Relaxed structures from a DFT study of K on Ga's site in GaAl3P4 (P-43m)

They can include metastable forms and reference structures, such as a clean host or a free molecule. Learned potentials proposed many of the starting structures, and made any amorphous part.

A periodic cell (Al18Ga5KP24, charge -1, net moment 1 μB), relaxed in HSE06:
48
Lattice="-5.4726 -5.4726 5.4726 -5.4726 5.4726 5.4726 -5.4726 0 -10.9453" pbc="T T T"
Al -8.207 -0.09 -8.183
P -6.812 1.311 -6.869
P -9.427 3.918 -6.949
P -9.589 -1.401 -6.793
Ga -10.935 -0.019 -5.461
Ga -5.458 -0.038 -5.536
Al -8.175 2.67 -5.498
Al -8.177 -2.754 -5.406
P -12.272 -1.4 -4.119
P -6.786 -1.351 -4.104
P -9.563 1.348 -4.096
P -9.442 -4.004 -3.959
P -12.433 3.889 -3.924
Al -2.836 -0.05 -2.849
Al -10.888 -2.745 -2.705
Al -13.637 -0.086 -2.705
Al -8.214 -0.031 -2.75
Al -10.957 2.654 -2.686
Al -5.488 2.732 -2.745
P -4.062 -1.418 -1.362
P -6.85 1.361 -1.396
P -9.544 4.052 -1.376
P -6.833 -4.107 -1.34
P -9.587 -1.334 -1.322
P -12.313 1.309 -1.303
Ga -5.448 0.006 -0.085
Al -8.209 -2.724 -0.02
Al -8.204 2.708 0.012
Ga -10.963 -0.023 0.064
P -9.621 -4.093 1.302
P -6.838 -1.303 1.301
P -4.079 1.286 1.327
P -12.336 -1.405 1.391
P -9.568 1.356 1.395
P -6.828 4.048 1.4
Al -5.418 -2.636 2.627
Al -10.941 2.722 2.745
Al -5.394 2.667 2.736
Al -13.673 0.007 2.755
Al -8.195 0.008 2.755
P -7.343 -3.602 3.593
P -9.653 -1.307 4.101
P -6.825 1.354 4.115
K -5.8 -5.229 5.193
Al -8.323 -2.631 5.513
Ga -11.002 0.013 5.52
Al -8.204 2.661 5.546
P -9.589 1.285 6.884

A periodic cell (Al18Ga5KP24, charge -2), relaxed in HSE06:
48
Lattice="-5.4726 -5.4726 5.4726 -5.4726 5.4726 5.4726 -5.4726 0 -10.9453" pbc="T T T"
P -9.427 3.884 -6.985
P -6.839 1.297 -6.884
P -9.595 -1.4 -6.814
Ga -5.455 -0.019 -5.553
Al -8.188 2.662 -5.507
Al -8.164 -2.727 -5.432
P -4.149 1.344 -4.185
P -12.284 -1.392 -4.125
P -6.786 -1.335 -4.122
P -9.581 1.34 -4.102
P -12.443 3.895 -3.961
P -9.335 -3.89 -3.847
Al -8.22 -0.031 -2.752
Al -2.805 -0.01 -2.805
Al -10.921 -2.721 -2.686
Al -5.489 -2.749 -2.726
Al -13.658 -0.087 -2.725
Al -10.983 2.661 -2.706
P -4.078 -1.423 -1.383
P -6.854 1.381 -1.425
P -9.556 4.042 -1.391
P -6.842 -4.101 -1.314
P -9.605 -1.319 -1.313
P -12.316 1.298 -1.311
Ga -5.461 0.01 -0.107
Al -8.221 -2.716 0.008
Al -8.208 2.708 0.005
Ga -10.962 -0.008 0.081
P -6.815 -1.294 1.282
P -4.099 1.295 1.301
P -12.337 -1.416 1.386
P -9.565 1.361 1.412
P -6.855 4.05 1.398
Al -10.922 -2.741 2.718
Al -5.49 -2.675 2.662
Al -2.761 -0.092 2.724
Al -5.423 2.657 2.708
Al -13.648 -0.004 2.778
Al -8.2 -0.037 2.754
P -7.279 -3.688 3.664
P -9.66 -1.309 4.134
P -6.847 1.351 4.102
K -5.596 -5.206 5.325
Al -8.281 -2.682 5.458
Ga -11.003 0.011 5.529
Ga -5.475 -0.026 5.464
Al -8.233 2.662 5.53
P -9.607 1.299 6.888

A periodic cell (Al18Ga5KP24, charge -1, net moment 1 μB), relaxed in HSE06:
48
Lattice="-5.4726 -5.4726 5.4726 -5.4726 5.4726 5.4726 -5.4726 0 -10.9453" pbc="T T T"
P -6.851 1.287 -6.9
Al -8.233 2.665 -5.559
Al -8.126 -2.644 -5.54
Ga -5.443 0.005 -5.545
K -10.698 -5.231 -5.215
P -4.136 1.362 -4.164
P -6.796 -1.32 -4.127
P -9.607 1.349 -4.131
P -9.114 -3.629 -3.633
Al -8.239 0 -2.772
Al -2.773 0.006 -2.781
Al -5.491 2.718 -2.767
Al -11.021 -2.642 -2.653
Al -11.033 2.658 -2.747
P -4.101 -1.407 -1.41
P -6.868 1.358 -1.419
P -9.605 4.043 -1.416
P -6.825 -4.098 -1.328
P -9.599 -1.315 -1.326
P -12.35 1.281 -1.344
Ga -5.477 -0.021 -0.088
Al -8.223 -2.723 0
Al -8.233 2.703 -0.027
Ga -10.984 -0.004 0.061
P -12.366 -1.423 1.343
P -6.847 -1.329 1.304
P -4.129 1.306 1.289
P -9.593 1.361 1.377
P -6.896 4.053 1.356
Al -5.544 -2.744 2.679
Al -2.801 -0.085 2.691
Al -8.225 -0.028 2.728
Al -10.956 2.731 2.726
Al -5.479 2.663 2.673
Al -13.605 -0.059 2.82
P -7.021 -3.979 3.917
P -4.008 3.899 3.92
P -9.651 -1.351 4.084
P -4.169 -1.395 4.097
P -6.871 1.346 4.076
Al -8.27 -2.75 5.394
Ga -5.505 -0.02 5.445
Ga -10.986 -0.039 5.511
Al -8.264 2.663 5.476
P -6.855 -1.397 6.776
P -9.63 1.306 6.845
P -7.028 3.892 6.955
Al -8.235 -0.085 8.171

A periodic cell (Al18Ga5KP24, charge +1, net moment 1 μB), relaxed in HSE06:
48
Lattice="-5.4726 -5.4726 5.4726 -5.4726 5.4726 5.4726 -5.4726 0 -10.9453" pbc="T T T"
P -9.579 -1.389 -6.833
P -6.841 1.289 -6.85
Al -8.115 -2.639 -5.474
Ga -5.438 -0.011 -5.487
Al -8.157 2.609 -5.411
P -6.8 -1.315 -4.067
P -9.617 1.348 -4.076
P -4.141 1.388 -4.119
P -9.224 -3.741 -3.692
Al -2.845 -0.07 -2.793
Al -13.583 -0.005 -2.821
Al -5.489 -2.749 -2.71
Al -8.238 0.004 -2.719
Al -11.022 2.739 -2.749
Al -5.507 2.73 -2.724
Al -11.007 -2.668 -2.615
P -6.872 1.373 -1.37
P -9.601 4.049 -1.36
P -6.838 -4.096 -1.308
P -4.115 -1.416 -1.348
P -9.597 -1.323 -1.304
P -12.336 1.338 -1.333
K -16.025 0.299 -0.322
Ga -5.491 -0.01 -0.062
Al -8.228 -2.725 0.018
Al -8.237 2.709 0.017
Ga -10.965 0.019 0.061
P -6.873 -1.318 1.342
P -4.121 1.295 1.343
P -12.345 -1.38 1.378
P -9.595 1.37 1.409
P -6.866 4.081 1.377
Al -5.463 -2.654 2.658
Al -2.724 -0.085 2.695
Al -5.56 2.605 2.667
Al -8.239 -0.003 2.765
Al -13.629 -0.067 2.856
P -3.754 3.675 3.728
P -7.213 -3.788 3.776
P -9.651 -1.338 4.114
P -6.885 1.349 4.138
Ga -5.452 0.003 5.44
Al -8.327 -2.68 5.517
Ga -10.974 0.005 5.523
Al -8.206 2.739 5.542
P -6.791 -1.403 6.785
P -6.845 4.081 6.834
P -9.593 1.336 6.881

A periodic cell (Al18Ga5KP24, charge +3, net moment 3 μB), relaxed in HSE06:
48
Lattice="-5.4726 -5.4726 5.4726 -5.4726 5.4726 5.4726 -5.4726 0 -10.9453" pbc="T T T"
Al -8.32 -0.075 -8.063
P -6.772 1.278 -6.917
Al -8.219 -2.548 -5.513
Ga -5.42 -0.005 -5.501
Al -8.079 2.632 -5.52
P -9.482 1.31 -4.18
P -6.763 -1.354 -4.119
P -9.33 -3.865 -3.935
P -12.694 3.409 -3.433
Al -2.804 -0.055 -2.815
Al -8.124 0.005 -2.771
Al -10.99 -2.684 -2.731
Al -5.445 -2.718 -2.712
Al -10.576 2.699 -2.718
P -12.586 1.82 -1.824
P -14.783 -1.612 -1.614
P -6.836 -4.064 -1.385
P -9.541 -1.353 -1.436
P -6.804 1.381 -1.409
P -4.056 -1.381 -1.326
P -9.453 4.143 -1.338
Ga -5.473 -0.001 -0.054
Al -8.196 -2.725 -0.016
Al -8.141 2.707 -0.015
Ga -10.649 -0.201 0.216
K -0.397 -0.245 0.174
P -9.575 -4.086 1.32
P -12.314 -1.369 1.313
P -6.874 -1.3 1.318
P -4.058 1.268 1.347
P -9.539 1.427 1.386
P -6.844 4.053 1.384
Al -10.919 -2.738 2.71
Al -5.501 -2.644 2.656
Al -13.59 -0.001 2.745
Al -5.474 2.641 2.671
Al -8.196 0.019 2.759
P -7.169 -3.799 3.804
P -9.623 -1.328 4.077
P -6.873 1.422 4.125
P -4.287 -1.328 4.19
Ga -11.07 -0.061 5.422
Al -8.32 -2.663 5.503
Ga -5.576 0.064 5.506
Al -8.351 2.574 5.53
P -6.881 -1.357 6.838
P -9.794 1.287 6.802
Al -8.288 0.059 8.064

A periodic cell (Al18Ga5KP24, charge +3, net moment 1 μB), relaxed in DD-RSH-CAM:
48
Lattice="-5.4726 -5.4726 5.4726 -5.4726 5.4726 5.4726 -5.4726 0 -10.9453" pbc="T T T"
Al -8.315 -0.076 -8.054
P -6.778 1.282 -6.912
Al -8.225 -2.569 -5.511
Ga -5.427 -0.012 -5.495
Al -8.079 2.644 -5.517
P -9.473 1.314 -4.179
P -6.771 -1.373 -4.112
P -9.364 -3.899 -3.962
P -12.688 3.408 -3.427
Al -2.799 -0.051 -2.818
Al -8.116 0.007 -2.774
Al -10.994 -2.697 -2.738
Al -10.568 2.708 -2.721
P -12.579 1.824 -1.83
P -14.798 -1.59 -1.587
P -9.531 -1.361 -1.456
P -6.846 -4.054 -1.398
P -6.797 1.382 -1.41
P -4.044 -1.379 -1.322
P -9.445 4.141 -1.328
Al -8.196 -2.721 -0.019
Ga -5.463 0.006 -0.049
Al -8.131 2.704 -0.012
K -0.481 -0.274 0.134
Ga -10.645 -0.209 0.205
P -9.573 -4.083 1.32
P -12.31 -1.369 1.32
P -6.872 -1.299 1.32
P -4.044 1.275 1.359
P -9.533 1.425 1.382
P -6.839 4.055 1.389
Al -10.915 -2.735 2.71
Al -5.495 -2.639 2.655
Al -13.602 -0.003 2.738
Al -5.465 2.65 2.68
Al -8.188 0.028 2.759
Al -10.906 2.753 2.761
P -7.173 -3.782 3.792
P -9.614 -1.325 4.072
P -6.867 1.429 4.129
P -4.283 -1.332 4.194
Ga -11.076 -0.056 5.411
Al -8.318 -2.658 5.504
Ga -5.575 0.063 5.516
Al -8.347 2.57 5.537
P -6.89 -1.359 6.848
P -9.794 1.285 6.805
Al -8.291 0.06 8.078

A periodic cell (Al18Ga5KP24, charge +2, net moment 4 μB), relaxed in DD-RSH-CAM:
48
Lattice="-5.4726 -5.4726 5.4726 -5.4726 5.4726 5.4726 -5.4726 0 -10.9453" pbc="T T T"
P -6.802 1.328 -6.875
Al -8.118 -2.646 -5.5
Ga -5.433 -0.002 -5.487
Al -8.123 2.653 -5.439
P -6.798 -1.322 -4.089
P -9.573 1.369 -4.111
P -9.241 -3.776 -3.775
Al -13.606 0.029 -2.799
Al -2.817 -0.042 -2.824
Al -10.967 -2.643 -2.656
Al -8.2 0.018 -2.741
Al -10.899 2.651 -2.657
Al -5.48 2.737 -2.741
P -4.102 -1.373 -1.379
P -6.848 1.39 -1.39
P -9.564 4.093 -1.374
P -6.817 -4.067 -1.34
P -9.555 -1.317 -1.341
P -12.32 1.328 -1.321
Ga -5.493 0.001 -0.063
Al -8.205 -2.714 -0.004
K -16.391 -0.003 0.025
Al -8.21 2.72 -0.007
Ga -10.921 0.003 0.055
P -9.592 -4.066 1.333
P -6.859 -1.32 1.338
P -4.101 1.328 1.316
P -12.314 -1.372 1.369
P -9.569 1.392 1.383
P -6.856 4.092 1.358
Al -5.527 2.652 2.646
Al -5.452 -2.652 2.654
Al -8.218 0.015 2.732
Al -10.939 2.741 2.731
Al -13.593 -0.039 2.819
Al -2.814 0.028 2.791
P -7.155 -3.804 3.791
P -3.796 3.767 3.781
P -4.133 -1.383 4.131
P -9.616 -1.329 4.079
P -6.845 1.365 4.102
Al -8.295 2.653 5.425
Al -8.297 -2.653 5.492
Ga -10.975 -0.007 5.478
Ga -5.472 0.02 5.468
P -6.813 -1.381 6.808
P -9.613 1.33 6.866
P -7.158 3.766 7.151

A periodic cell (Al18Ga5KP24, charge +1, net moment 3 μB), relaxed in DD-RSH-CAM:
48
Lattice="-5.4726 -5.4726 5.4726 -5.4726 5.4726 5.4726 -5.4726 0 -10.9453" pbc="T T T"
P -6.848 1.296 -6.853
P -9.575 -1.386 -6.837
Al -8.12 -2.653 -5.481
Ga -5.443 -0.011 -5.488
Al -8.158 2.616 -5.406
P -6.809 -1.325 -4.069
P -9.612 1.349 -4.075
P -4.135 1.385 -4.115
P -12.297 4.087 -4.119
P -9.235 -3.758 -3.708
Al -2.845 -0.071 -2.783
Al -13.588 -0.008 -2.811
Al -11.01 2.74 -2.751
Al -5.495 -2.75 -2.708
Al -8.236 0.002 -2.721
Al -5.497 2.731 -2.723
Al -11.006 -2.677 -2.627
P -6.873 1.379 -1.379
P -9.596 4.049 -1.36
P -6.849 -4.094 -1.309
P -4.113 -1.425 -1.346
P -9.595 -1.331 -1.315
P -12.325 1.337 -1.338
K -16.054 0.316 -0.338
Ga -5.491 -0.006 -0.065
Al -8.23 -2.721 0.02
Al -8.234 2.708 0.018
Ga -10.956 0.016 0.063
P -6.868 -1.319 1.344
P -12.339 -1.383 1.384
P -4.121 1.296 1.355
P -9.59 1.377 1.417
P -6.873 4.08 1.385
Al -5.461 -2.655 2.659
Al -2.715 -0.086 2.69
Al -5.559 2.613 2.678
Al -13.633 -0.067 2.847
Al -8.236 -0.004 2.764
P -3.762 3.681 3.747
P -7.222 -3.777 3.77
P -9.644 -1.337 4.117
P -6.888 1.35 4.137
Ga -5.453 0 5.443
Al -8.33 -2.685 5.521
Ga -10.978 0.006 5.524
Al -8.196 2.742 5.545
P -6.801 -1.404 6.788
P -9.589 1.338 6.88

A periodic cell (Al18Ga5KP24, net moment 2 μB), relaxed in DD-RSH-CAM with forces of up to 0.11 eV/Å left:
48
Lattice="-5.4726 -5.4726 5.4726 -5.4726 5.4726 5.4726 -5.4726 0 -10.9453" pbc="T T T"
P -6.858 1.297 -6.866
P -9.598 -1.411 -6.815
K -10.921 -4.882 -5.489
Al -8.089 -2.682 -5.505
Ga -5.441 -0.008 -5.531
Al -8.231 2.691 -5.522
P -6.781 -1.334 -4.099
P -9.578 1.351 -4.106
P -12.349 4.008 -4.064
P -9.141 -3.724 -3.66
Al -2.818 -0.101 -2.827
Al -8.22 -0.007 -2.757
Al -10.995 2.689 -2.754
Al -5.479 2.719 -2.751
Al -13.678 -0.108 -2.718
Al -10.99 -2.682 -2.626
P -4.084 -1.431 -1.36
P -12.311 1.295 -1.355
P -6.851 1.36 -1.404
P -9.58 4.03 -1.382
P -6.825 -4.105 -1.332
P -9.577 -1.327 -1.323
Ga -5.456 0.001 -0.072
Al -8.209 -2.73 -0.003
Al -8.208 2.697 -0.003
Ga -10.956 0.001 0.066
P -9.592 -4.105 1.326
P -6.84 -1.328 1.317
P -12.332 -1.426 1.357
P -4.104 1.293 1.353
P -9.565 1.363 1.4
P -6.839 4.035 1.375
Al -5.429 -2.683 2.621
Al -2.733 -0.113 2.708
Al -8.197 -0.008 2.75
Al -10.939 2.72 2.746
Al -5.43 2.685 2.744
Al -13.601 -0.1 2.824
P -7.273 -3.731 3.663
P -4.053 3.991 4.041
P -9.633 -1.336 4.092
P -6.843 1.35 4.103
Al -8.327 -2.685 5.502
Ga -10.972 -0.009 5.521
Ga -5.472 -0.011 5.469
Al -8.183 2.694 5.523
P -6.816 -1.413 6.807
P -9.561 1.297 6.86

A periodic cell (Al18Ga5KP24, charge -1, net moment 1 μB), relaxed in DD-RSH-CAM with forces of up to 0.12 eV/Å left:
48
Lattice="-5.4726 -5.4726 5.4726 -5.4726 5.4726 5.4726 -5.4726 0 -10.9453" pbc="T T T"
Al -8.203 -0.087 -8.186
P -6.815 1.316 -6.87
P -9.435 3.927 -6.94
P -9.583 -1.4 -6.796
Ga -10.935 -0.019 -5.461
Ga -5.458 -0.036 -5.535
Al -8.179 2.673 -5.496
Al -8.181 -2.758 -5.407
P -12.276 -1.4 -4.114
P -6.79 -1.355 -4.103
P -9.561 1.35 -4.094
P -9.453 -4.014 -3.97
P -12.425 3.898 -3.932
Al -2.831 -0.053 -2.845
Al -8.214 -0.032 -2.75
Al -10.889 -2.748 -2.709
Al -13.641 -0.084 -2.701
Al -10.955 2.658 -2.689
Al -5.487 2.732 -2.745
P -4.061 -1.421 -1.363
P -6.853 1.363 -1.399
P -9.541 4.05 -1.378
P -6.838 -4.106 -1.345
P -9.587 -1.338 -1.326
P -12.314 1.314 -1.306
Ga -5.449 0.005 -0.084
Al -8.209 -2.724 -0.02
Al -8.203 2.708 0.011
Ga -10.963 -0.022 0.063
P -9.615 -4.092 1.308
P -6.838 -1.309 1.307
P -4.08 1.289 1.332
P -12.339 -1.407 1.393
P -9.566 1.359 1.398
P -6.829 4.045 1.401
Al -5.415 -2.641 2.631
Al -13.678 0.007 2.75
Al -10.942 2.722 2.745
Al -5.395 2.67 2.739
Al -8.194 0.007 2.755
P -7.34 -3.605 3.596
P -9.646 -1.313 4.101
P -6.826 1.356 4.113
K -5.803 -5.229 5.19
Al -8.318 -2.635 5.516
Ga -11.002 0.014 5.517
Al -8.2 2.664 5.545
P -9.583 1.288 6.883

A periodic cell (Al18Ga5KP24, charge -2), relaxed in DD-RSH-CAM:
48
Lattice="-5.4726 -5.4726 5.4726 -5.4726 5.4726 5.4726 -5.4726 0 -10.9453" pbc="T T T"
P -9.427 3.884 -6.982
P -6.84 1.307 -6.894
P -9.596 -1.403 -6.82
Ga -5.462 -0.013 -5.55
Al -8.183 2.664 -5.506
Al -8.172 -2.721 -5.428
P -4.147 1.347 -4.177
P -12.291 -1.399 -4.12
P -6.784 -1.341 -4.115
P -9.575 1.344 -4.102
P -12.442 3.894 -3.962
P -9.338 -3.898 -3.849
Al -8.218 -0.03 -2.753
Al -2.8 -0.014 -2.806
Al -10.916 -2.718 -2.689
Al -13.658 -0.086 -2.723
Al -10.982 2.658 -2.707
P -4.075 -1.418 -1.379
P -6.855 1.377 -1.421
P -9.562 4.04 -1.387
P -6.84 -4.101 -1.322
P -9.591 -1.327 -1.315
P -12.331 1.312 -1.314
Ga -5.46 0.011 -0.095
Al -8.216 -2.724 0.009
Al -8.21 2.705 0.004
Ga -10.963 -0.006 0.065
P -6.822 -1.3 1.289
P -4.091 1.303 1.311
P -12.336 -1.409 1.384
P -9.57 1.36 1.407
P -6.854 4.048 1.392
Al -10.931 -2.743 2.717
Al -5.491 -2.679 2.664
Al -2.76 -0.092 2.724
Al -5.426 2.659 2.71
Al -13.652 -0.008 2.781
Al -8.203 -0.032 2.752
Al -10.954 2.723 2.75
P -7.28 -3.691 3.666
P -9.659 -1.315 4.124
P -6.846 1.348 4.101
K -5.604 -5.202 5.319
Al -8.281 -2.681 5.458
Ga -10.996 0.014 5.528
Ga -5.474 -0.03 5.469
Al -8.23 2.661 5.526
P -9.598 1.305 6.893

A periodic cell (Al18Ga5KP24, charge -1, net moment 1 μB), relaxed in DD-RSH-CAM:
48
Lattice="-5.4726 -5.4726 5.4726 -5.4726 5.4726 5.4726 -5.4726 0 -10.9453" pbc="T T T"
P -6.857 1.29 -6.9
Al -8.237 2.668 -5.557
Al -8.13 -2.649 -5.543
Ga -5.444 0.005 -5.543
K -10.693 -5.232 -5.213
P -4.13 1.362 -4.159
P -6.801 -1.326 -4.126
P -9.606 1.351 -4.129
P -9.118 -3.632 -3.637
Al -8.239 -0.001 -2.773
Al -2.768 0.006 -2.777
Al -11.031 2.661 -2.751
Al -5.49 2.718 -2.767
Al -5.484 -2.741 -2.747
Al -11.025 -2.646 -2.658
P -4.098 -1.409 -1.412
P -6.87 1.361 -1.422
P -9.604 4.04 -1.417
P -6.831 -4.097 -1.334
P -9.598 -1.321 -1.332
P -12.349 1.284 -1.349
Ga -5.477 -0.021 -0.087
Al -8.224 -2.723 0
Al -8.233 2.702 -0.027
Ga -10.983 -0.004 0.06
P -12.368 -1.426 1.344
P -6.847 -1.333 1.308
P -4.129 1.311 1.293
P -9.59 1.362 1.38
P -6.898 4.051 1.358
Al -5.543 -2.747 2.683
Al -2.798 -0.082 2.687
Al -8.224 -0.029 2.728
Al -5.481 2.667 2.676
Al -13.61 -0.061 2.815
P -7.011 -3.988 3.927
P -4.015 3.907 3.927
P -9.647 -1.354 4.083
P -4.165 -1.395 4.092
P -6.873 1.348 4.074
Al -8.266 -2.753 5.395
Ga -5.505 -0.021 5.445
Ga -10.986 -0.038 5.509
Al -8.261 2.667 5.476
P -6.861 -1.397 6.78
P -9.627 1.311 6.846
P -7.019 3.9 6.946
Al -8.238 -0.082 8.174

A periodic cell (Al18Ga5KP24, charge +1, net moment 1 μB), relaxed in DD-RSH-CAM:
48
Lattice="-5.4726 -5.4726 5.4726 -5.4726 5.4726 5.4726 -5.4726 0 -10.9453" pbc="T T T"
P -6.845 1.293 -6.852
P -9.576 -1.392 -6.837
Al -8.118 -2.641 -5.474
Ga -5.439 -0.011 -5.486
Al -8.16 2.611 -5.41
P -6.804 -1.319 -4.063
P -9.616 1.353 -4.072
P -9.229 -3.745 -3.696
Al -2.842 -0.07 -2.789
Al -13.585 -0.005 -2.821
Al -11.024 2.742 -2.751
Al -5.488 -2.749 -2.711
Al -8.239 0.004 -2.719
Al -5.507 2.729 -2.723
Al -11.008 -2.67 -2.617
P -6.876 1.375 -1.372
P -9.6 4.046 -1.364
P -6.841 -4.094 -1.314
P -4.112 -1.419 -1.349
P -9.593 -1.328 -1.307
P -12.34 1.342 -1.338
K -16.018 0.3 -0.326
Ga -5.491 -0.01 -0.06
Al -8.227 -2.727 0.018
Al -8.237 2.709 0.017
Ga -10.965 0.019 0.059
P -6.876 -1.323 1.346
P -4.117 1.298 1.349
P -9.61 -4.082 1.359
P -12.348 -1.383 1.38
P -9.591 1.372 1.411
P -6.87 4.08 1.379
Al -5.464 -2.658 2.661
Al -2.722 -0.085 2.694
Al -5.561 2.609 2.669
Al -8.238 -0.003 2.765
Al -13.632 -0.067 2.853
P -3.756 3.678 3.73
P -7.207 -3.794 3.784
P -9.647 -1.343 4.11
P -6.888 1.353 4.136
Ga -5.452 0.004 5.44
Al -8.326 -2.683 5.517
Ga -10.973 0.005 5.522
Al -8.204 2.742 5.543
P -6.794 -1.406 6.787
P -6.838 4.089 6.827
P -9.59 1.341 6.883

A periodic cell (Al18Ga5KP24, charge +3, net moment 3 μB), relaxed in DD-RSH-CAM:
48
Lattice="-5.4726 -5.4726 5.4726 -5.4726 5.4726 5.4726 -5.4726 0 -10.9453" pbc="T T T"
Al -8.318 -0.076 -8.063
P -6.775 1.28 -6.918
Al -8.22 -2.555 -5.515
Ga -5.419 -0.005 -5.498
Al -8.082 2.638 -5.523
P -9.475 1.311 -4.181
P -6.769 -1.36 -4.118
P -9.339 -3.872 -3.944
P -12.687 3.41 -3.435
Al -2.799 -0.057 -2.81
Al -8.123 0.004 -2.772
Al -10.992 -2.688 -2.736
Al -5.445 -2.718 -2.712
Al -10.569 2.702 -2.722
P -12.58 1.825 -1.829
P -14.792 -1.603 -1.608
P -6.842 -4.061 -1.39
P -9.541 -1.357 -1.444
P -6.806 1.384 -1.413
P -4.055 -1.383 -1.326
P -9.448 4.143 -1.338
Ga -5.474 0 -0.052
Al -8.199 -2.724 -0.017
Al -8.14 2.706 -0.014
Ga -10.657 -0.191 0.204
K -0.397 -0.249 0.178
P -9.569 -4.085 1.327
P -12.317 -1.368 1.311
P -6.876 -1.305 1.324
P -4.057 1.272 1.354
P -9.539 1.431 1.387
P -6.844 4.051 1.386
Al -10.92 -2.735 2.707
Al -5.501 -2.648 2.66
Al -13.594 0.001 2.74
Al -5.474 2.644 2.676
Al -8.198 0.021 2.757
P -7.161 -3.807 3.812
P -9.616 -1.334 4.075
P -6.876 1.423 4.123
P -4.284 -1.33 4.188
Ga -11.07 -0.061 5.419
Al -8.316 -2.668 5.506
Ga -5.577 0.063 5.508
Al -8.348 2.576 5.531
P -6.888 -1.358 6.844
P -9.791 1.289 6.804
Al -8.289 0.062 8.071

A periodic cell (Al18Ga5KP24, charge -2), relaxed in HSE06:
48
Lattice="-5.4726 -5.4726 5.4726 -5.4726 5.4726 5.4726 -5.4726 0 -10.9453" pbc="T T T"
P -6.816 1.304 -6.887
Al -8.138 -2.68 -5.455
Ga -10.942 -0.027 -5.469
Ga -5.419 0.013 -5.53
Al -8.185 2.663 -5.523
K -10.82 -5.218 -5.325
P -6.755 -1.308 -4.129
P -9.571 1.343 -4.101
P -9.147 -3.7 -3.674
Al -2.771 -0.005 -2.782
Al -10.927 -2.68 -2.667
Al -5.49 -2.742 -2.718
Al -13.655 -0.086 -2.726
Al -8.212 -0.033 -2.749
Al -10.99 2.653 -2.704
Al -5.464 2.726 -2.75
P -4.084 -1.409 -1.381
P -6.845 1.362 -1.403
P -9.564 4.049 -1.39
P -9.597 -1.303 -1.289
P -12.321 1.301 -1.301
Ga -5.453 -0.004 -0.07
Al -8.199 -2.72 -0.004
Al -8.209 2.706 -0.002
Ga -10.953 0.008 0.092
P -9.583 -4.101 1.317
P -6.818 -1.319 1.311
P -4.093 1.308 1.312
P -12.336 -1.409 1.378
P -9.569 1.374 1.418
P -6.855 4.048 1.385
Al -5.501 -2.715 2.689
Al -2.763 -0.083 2.728
Al -8.201 -0.03 2.75
Al -5.439 2.658 2.706
Al -13.616 -0.009 2.809
P -7.083 -3.892 3.845
P -3.964 3.886 3.95
P -4.129 -1.393 4.124
P -9.632 -1.34 4.118
P -6.842 1.338 4.105
P -12.268 1.347 4.185
Al -8.247 -2.722 5.429
Ga -10.956 -0.015 5.547
Al -8.237 2.66 5.508
P -6.819 -1.397 6.814
P -9.586 1.303 6.889
P -7.002 3.873 6.998
